{"formula": "C12H18", "sg": "P-1", "xc": "r2SCAN + SOC", "valence-band spin splitting [meV]": 0.00, "valence-band spin-splitting coefficient α [eV Å]": 0.00, "conduction-band spin splitting [meV]": 0.00, "spin-splitting coefficient α for conduction electrons [eV Å]": 0.00}
{"formula": "CrCo₂Zn₂", "sg": "I4/mmm", "xc": "r2SCAN meta-GGA", "mean imaginary part of the interband dielectric function from 800 to 2500 nm": 29}
{"formula": "Tm3Ir4Ge13", "sg": "Pm-3n", "xc": "r2SCAN meta-GGA", "DOS at EF with SOC [per eV per atom]": 0.32}
{"formula": "V₄W₂Al₃C₃", "sg": "C2/c", "xc": "r2SCAN meta-GGA", "average volume per atom [Å³ per atom]": 12}
{"formula": "Hf₆ZnAs₂", "sg": "P-62m", "xc": "r2SCAN meta-GGA", "interband ε2 at 3 eV": 13, "interband ε2 at 5 eV": 12}
{"formula": "La₆ON₅", "sg": "C2/m", "xc": "r2SCAN meta-GGA", "mean Bader charge on lanthanum atoms [e]": 1.77, "mean Bader charge on oxygen atoms [e]": -1.46, "mean Bader charge on nitrogen atoms [e]": -1.83}
{"formula": "Zr₂TiO₆", "sg": "P4₂/mnm", "xc": "r2SCAN meta-GGA", "mean Bader charge on zirconium atoms [e]": 2.70, "mean Bader charge on titanium atoms [e]": 2.40, "mean Bader charge on oxygen atoms [e]": -1.30}
{"formula": "Li₅YS₄", "sg": "Immm", "xc": "r2SCAN meta-GGA", "mean Bader charge on lithium atoms [e]": 0.89, "mean Bader charge on yttrium atoms [e]": 2.01, "mean Bader charge on sulfur atoms [e]": -1.61}
{"formula": "TiNi6Pd", "sg": "P4/mmm", "xc": "r2SCAN meta-GGA", "mean Bader charge on titanium atoms [e]": 1.45, "mean Bader charge on nickel atoms [e]": -0.18, "mean Bader charge on palladium atoms [e]": -0.37}
{"formula": "SrMg₃Zn₃", "sg": "P6₃/m", "xc": "r2SCAN meta-GGA", "interband ε2 at 0.5 eV": 113, "interband ε2 at 0.75 eV": 89, "interband ε2 at 1 eV": 52, "interband ε2 at 1.25 eV": 42, "interband ε2 at 1.5 eV": 31, "interband ε2 at 2 eV": 19}
{"formula": "Rb₂KScBr₆", "sg": "C2/m", "xc": "r2SCAN+rVV10", "formation enthalpy [eV per atom]": -2.0}
{"formula": "AgAuTe₂Se₂", "sg": "P2/c", "xc": "r2SCAN+rVV10", "C11 [GPa]": 64.0, "C12 [GPa]": 29.5, "C13 [GPa]": 34.5, "C22 [GPa]": 46.0, "C23 [GPa]": 27.3, "C33 [GPa]": 87.0}